Simulation summary

Task: estimate the r²SCAN with HSE06 band edges result for Al on Zn's site in Mg2ZnO3 (Cmc21) (in the growth that favours it most).
Answer: energy of defect formation with the Fermi level at the gap centre -0.79 eV